DFT results

With PET-OMAD-S+D3(BJ) (machine-learned potential), we obtain for GaIn3Se4 (P3m1, #156) an E_form of -0.4 eV/atom.

Calculations on Ag3Al3AuSb (Pmm2) with PET-OMAD-S (machine-learned potential) yield an E_form of 0.0 eV/atom.

With MACE-MPA-0 (machine-learned potential), we obtain for PdSeSn (P213, #198) an E_form of -0.5 eV/atom.

With SevenNet-l3i5 (machine-learned potential), we obtain for NbO10Zr4 (Immm, #71) an E_form of -3.1 eV/atom.

With DFT-LDA, we obtain for AlC2W3 (P63/mmc, #194) (remark: doubtful: it includes the strain energy of another functional's geometry) an E_form of 0.1 eV/atom.

Calculations on CNTaW (Pmm2, #25) with GGA-PBE yield an E_form of -0.6 eV/atom.

Calculations on Ca3TaO4 (Pm-3m) with GGA-PBEsol yield an E_form of -2.4 eV/atom.

Calculations on HfZrTi2Si4 (Pm) with SevenNet-l3i5 (machine-learned potential) yield an E_form of -0.8 eV/atom.

With GGA-PBE, we obtain for N7Ti4Zr3 (C2/m, #12) (remark: doubtful: it includes the strain energy of another functional's geometry) an E_form of -1.9 eV/atom.

With DFT-LDA, we obtain for Pb2SSe (P4/nmm) (remark: doubtful: it includes the strain energy of another functional's geometry) an E_form of -0.5 eV/atom.

With r2SCAN+rVV10, we obtain for SbSe4V (P-6m2, #187) an E_form of -0.3 eV/atom.

Calculations on CaPb2Sb2 (P-3m1, #164) with PET-MAD-S 1.6 (machine-learned potential) yield an E_form of -0.4 eV/atom.

With LAK, we obtain for La2LuAlO6 (P4/mmm) an E_form of -3.5 eV/atom.

With r²SCAN, we obtain for GeHf2O8Zr (C222, #21) an E_form of -3.3 eV/atom.

Calculations on CCrMoN (R3m, #160) with PET-OMat-S (machine-learned potential) yield an E_form of -0.1 eV/atom.

Calculations on InNi2Sb (Pmn21, #31) with PET-OMat-S (machine-learned potential) yield an E_form of -0.1 eV/atom.

With PBE+U, we obtain for RbK5Cr2O7 (Pc) an E_form of -1.9 eV/atom.

Calculations on Ba4InScSe10Y2 (Cm, #8) with PET-OMat-S (machine-learned potential) yield an E_form of -1.8 eV/atom.

Calculations on C3WZr2 (I4/mmm, #139) with GGA-PBE yield an E_form of -0.6 eV/atom.

With GGA-PBE, we obtain for AlCHfSi (R3m, #160) an E_form of -0.3 eV/atom.

Calculations on Ga3O6Sc (Cm, #8) with GGA-PBEsol yield an E_form of -2.3 eV/atom.

With r²SCAN, we obtain for In2BAl2As5 (R3m) an E_form of -0.2 eV/atom.

With GGA-PBEsol, we obtain for Au2Ba3O6 (I4/mmm, #139) an E_form of -1.5 eV/atom.

With GGA-PBEsol, we obtain for BaO9Pb2Zr3 (Amm2, #38) an E_form of -2.8 eV/atom.